Computed values

According to DFT (r2SCAN), H₆RhTh (P6̄) has a magnetic moment of 0.00 μB per atom.
At the DFT (r2SCAN) level, K₃O₆Sc (R3̄c) shows a magnetic moment of 0.00 μB per atom.
According to DFT (r2SCAN), BiInPd₂ (P4/mmm) has a magnetic moment of 0.00 μB per atom.
At the r2SCAN+rVV10 level, As₂Te₃ (Cm) shows a magnetic moment of 0.00 μB per atom.
According to DFT (r2SCAN), Hf₂N₄U (Cmcm) has a magnetic moment of 0.00 μB per atom.
At the DFT (r2SCAN) level, TaTe (R3m) shows a magnetic moment of 0.00 μB per atom.
At the DFT (r2SCAN) level, LiMgIrSn (F-43m) shows a magnetic moment of 0.00 μB per atom.
At the r2SCAN+rVV10 level, Ba₂Bi₂Ca₂O (I4/mmm) shows a magnetic moment of 0.00 μB per atom.
According to r2SCAN+rVV10, CrF₂O₂ (Fmm2) has a magnetic moment of 0.00 μB per atom.
According to r2SCAN+rVV10, MnNbO₆Pb₂ (Cm) has a magnetic moment of 0.00 μB per atom.
According to DFT (PBE), CrF₅V (C2/c) has a magnetic moment of 0.86 μB per atom. As measured, it has a saturation moment per atom of 0.123 μB.
According to DFT (r2SCAN), Rb2TlGaF6 (Fm-3m) has a magnetic moment of 0.00 μB per atom.